Simulation summary

When BaCdF2Cl2 (#166) is calculated with HSE06@PBE, the theoretical band gap is 4.60 eV.
When Ta2O5 (#139) (5 GPa) is calculated with HSE06@PBE, the theoretical band gap is 3.56 eV. Measurements on Ta2O5 (phase not stated) at ambient pressure find a band gap of 4.2 eV (300 K).